First-principles data

According to HSE06 hybrid DFT, TiPd2 (No. 139) (uniaxially strained by +1.5% along [100]) has a calculated E_gap of 0.00 eV. According to HSE06 hybrid DFT, Ta3Y2S6 (R32) has a calculated E_gap of 0.00 eV. At the HSE06 hybrid DFT level, TiTa5NiPt (No. 25) shows a calculated E_gap of 0.00 eV. At the HSE06 hybrid DFT level, Al5Cd (No. 51) (in the Al5Zn lattice) shows a calculated E_gap of 0.00 eV. According to rSCAN, α-Bi2SeO5 (under +3.6% shear between [001] and [100]) has a calculated E_gap of 3.36 eV. According to DFT-LDA, Mo2CrNiN (No. 123) has a calculated E_gap of 0.00 eV. At the TM level, YScIn2N4 (No. 160) (biaxial ε∥ = +3%, (0001) plane) shows a calculated E_gap of 1.00 eV. According to HSE06 hybrid DFT, ordered Sr0.5Ca0.5RuO3 (No. 123) (in the SrCaSn2O6 lattice) has a calculated E_gap of 0.00 eV. According to rMGGAC, CuGa2PSe2 (I-4m2) (on the lattice of CuIn2PSe2) has a calculated E_gap of 0.41 eV. At the HISS level, Ru2AgCu3 (No. 38) (uniaxially strained by -1.5% along [001]) shows a calculated E_gap of 0.00 eV. According to HSEsol, Rb2MnI6 (No. 225) has a calculated E_gap of 0.00 eV. At the B1WC level, ZnInAsS (R3m) (on the lattice of CdInAsS) shows a calculated E_gap of 0.59 eV. According to HSE06 hybrid DFT, ordered Ba0.5Ca1.5SnSb2 (No. 5) (under an applied pressure of 4 GPa) has a calculated E_gap of 0.00 eV. At the HSE06 hybrid DFT level, Be2Hg3SSe4 (No. 119) shows a calculated E_gap of 0.65 eV. At the HSE06+D3(BJ) level, TaSeS (No. 164) shows a calculated E_gap of 0.00 eV. As measured, TaSeS (1T, P-3m1) has a band gap of 0 eV (a metal, no gap). According to HSE06 hybrid DFT, Cd7Se3Te4 (No. 160) (under +1.2% shear between [1-100] and [0001]) has a calculated E_gap of 1.03 eV. According to HSE06 hybrid DFT, Cs4CrSiBr12 (No. 166) has a calculated E_gap of 0.00 eV. According to LC-ωPBE, thortveitite (Sc2Si2O7) (C2/m) (at 10 GPa) has a calculated E_gap of 12.42 eV. At the HSE06 hybrid DFT level, Fe5PtPdNi3 (No. 38) shows a calculated E_gap of 0.00 eV. At the HSE06 hybrid DFT level, C15 ScAl2 (Fd-3m) (on the lattice of UAl2) shows a calculated E_gap of 0.00 eV. Experimentally, unstrained ScAl2 (C15 (Cu2Mg type), Fd-3m) has a band gap of 0 eV (a metal, no gap). At the HSE06 hybrid DFT level, C19Cr2Fe3O19Sb2 (No. 2) (uniaxially strained by -3% along [010]) shows a calculated E_gap of 2.80 eV. According to GGA-PBEsol, Ta7Mo (No. 47) has a calculated E_gap of 0.00 eV. According to r2SCAN+rVV10, IrSeF (No. 156) has a calculated E_gap of 1.24 eV. According to DFT-LDA, LaCoAs (No. 109) has a calculated E_gap of 0.00 eV. According to HSE06+D3(BJ), C4Se6 (No. 14) (under an applied pressure of 2 GPa) has a calculated E_gap of 1.70 eV. According to TASK, Ga7AlSe5S3 (P3m1) (at 3 GPa) has a calculated E_gap of 1.83 eV. According to GGA-PBEsol, GdVO4 (I41/amd) (+1.5% biaxial strain in the (100) plane) has a calculated E_gap of 2.85 eV. According to HSE06 hybrid DFT, Ge3Sn8C (No. 156) (biaxial ε∥ = +3%, (0001) plane) has a calculated E_gap of 0.00 eV. According to r2SCAN meta-GGA, VSnS3Se (No. 46) has a calculated E_gap of 0.00 eV. At the B1WC level, NaNbS2 (P-6m2) shows a calculated E_gap of 1.17 eV. At the DD-r2SCANH level, TeSeO4 (Ima2) shows a calculated E_gap of 4.82 eV. According to N12, La2Cu3Sn6 (No. 107) has a calculated E_gap of 0.00 eV.